First-principles data

O vacancy at the 180° domain wall on (110) in polar orthorhombic (Pca2₁) HfO<sub>2</sub>, with the tetragonal pattern reversed and the polar layers in register, charge +2, defect at (0.25, 0.75, 0.25) of the non-polar parent's cell, 3-fold O site, one defect per 73 Å² of wall, wall moving with oxygen crossing the cation plane by LDA on r2SCAN+rVV10 geometries (remark: not checked against measurements; depends on the cell's width) -> barrier to domain-wall motion in the defect-free reference, same wall area 0.271 eV
gaseous Pt(CO)3(PH3), name: tricarbonyl(phosphine)platinum by ωB97M-V//ωB97X-D3(BJ) (remark: not checked against measurements) -> ionization energy without geometry relaxation 8.42 eV, adiabatic ionization energy 7.68 eV, AEA to a weakly bound anionic complex of fragments 0.65 eV, vertical electron detachment energy of the weakly bound anionic fragment complex 1.33 eV
gaseous BuPO3H2, name: butylphosphonic acid by binary-encounter-Bethe (BEB) theory on Hartree-Fock orbitals with an ωB97M-V threshold (remark: not checked against measurements) -> rate coefficient for ionization by electron impact (Maxwell–Boltzmann distribution, k_BT_e = 2 eV) 1.6e-16 m³/s, rate coefficient for ionization by electron impact (Maxwell–Boltzmann distribution, k_BT_e = 3 eV) 1.7e-15 m³/s, rate coefficient for ionization by electron impact (Maxwell–Boltzmann distribution, k_BT_e = 5 eV) 1.5e-14 m³/s, rate coefficient for ionization by electron impact (Maxwell–Boltzmann distribution, k_BT_e = 10 eV) 9.6e-14 m³/s
Mo [Im-3m], Cl hopping between interstitial positions, under 1 bar each of HCl and H2, as if the solution stayed dilute and no compound formed by PBEsol + harmonic transition-state theory on rescaled r2SCAN geometries and vibrations (remark: not checked against measurements) -> base-10 logarithm of the permeability in atoms per meter per second at 100 °C -75.7, base-10 logarithm of the permeability in atoms per meter per second at 400 °C -34.4, base-10 logarithm of the permeability in atoms per meter per second at 800 °C -15.2
P6_3mc GaN with a substitutional Si_Ga concentration of 6.1×10²⁰ cm⁻³ (1.39% of Ga sites), periodic array of neutral dopants, at the undoped r2SCAN lattice, no spin-orbit coupling by TASK on r2SCAN geometries (remark: not checked against measurements) -> M<sub>rms</sub>·V<sub>cell</sub> for dopant scattering of electrons (q = 0.40 Å⁻¹, states 0.65 eV from E<sub>c</sub>) 58 eV Å³
decomposition of adsorbed cyclo[CH(SiCl<sub>2</sub>)CHCHCHCH] to surface-bound cyclopentadienyl and SiCl<sub>2</sub> on the silicon-terminated (021) face of C49-TiSi<sub>2</sub> (lattice constants a < c < b) by optB88-vdW//rev-vdW-DF2 (remark: the same calculation in rev-vdW-DF2 missed its lab check) -> activation energy from the adsorbed reactant 0.61 eV
one added water molecule (whole or as two hydroxyls) in amorphous In-Zn oxide (In:Zn = 1:1), at a site beside a void where it rests at charge 0 as two hydroxyls, with O bonded to Zn at 1.98 Å, Zn at 2.08 Å, In at 2.32 Å, and O bonded to Zn at 2.03 Å, Zn at 2.03 Å, In at 2.24 Å, Fermi level at the conduction band minimum, against water vapour by DD-PBE0 (remark: a learned potential made the glass; not checked against measurements, and a related check on crystals missed; without dispersion; one site in one model; includes a lasting rearrangement of the glass) -> E<sub>form</sub>, charge state 0 -1.51 eV
the reaction SiBrCl3* → SiCl3* + Br* on Si-terminated Mo5Si3(110) by harmonic transition-state theory on optB88-vdW//rev-vdW-DF2 (remark: the same calculation in rev-vdW-DF2 missed its lab check on barriers; DFT didn't follow the whole path) -> log10 of the rate constant of the forward reaction in s⁻¹ at 200 °C 8.6, log10 of the rate constant of the forward reaction in s⁻¹ at 300 °C 9.3, log10 of the rate constant of the forward reaction in s⁻¹ at 400 °C 9.8, log10 k<sub>b</sub> (s⁻¹ per site, unit coverages) at 300 °C -5.4, log10 of the reaction probability per gas-surface collision at 300 °C -2.7
amorphous Si3N4 with 4.3 NH2 and 4.3 NH per nm², reaction N-H* + HfCpCl3 → N-HfCl3* + CpH (HfCpCl3 = trichloro(cyclopentadienyl)hafnium), 1.16 nm² cell by ωB97M-V//r2SCAN+rVV10 (remark: r2SCAN+rVV10 missed its lab check on barriers; its edge-sharing tetrahedra may be unusually reactive; one patch of a glass that a learned potential made; the slab has a lower form) -> transition-state energy relative to the adsorbed state 2.08 eV, transition-state energy relative to the separated reactants 0.43 eV
amorphous ZrO<sub>2</sub> with one added La atom, charge +3, mean over cells' lowest sites by r²SCAN (remark: this method missed its lab check; a learned potential made the glass) -> first-neighbour distance of the La atom 2.35 Å
uncovered (0001) face of ruthenium, C atom (bonded to 3 H and Si; one of 6 alike) of intact adsorbed SiMe3(NHSiMe3), coverage 0.99 per nm² by RPBE ΔSCF on r2SCAN+rVV10 geometries (remark: not checked against measurements; at best metastable, as a reacted form is lower; the hole is probably overscreened in this small cell; a charge-transfer final state, so the main line may lie higher) -> core-level C 1s binding-energy shift (relative to C bonded to 3 H and Si in gaseous SiMe3(NHSiMe3), after adding the adsorbate-free surface's work function) 0.03 eV
gaseous diethoxy(methyl)silane (SiHMe(OEt)2), C atom (bonded to 2 H, O and C; one of 2 alike), isolated molecule by r2SCAN+rVV10 -> bond length d(C-H) 1.10 Å, bond length d(C-O) 1.43 Å, bond distance R(C–C) 1.51 Å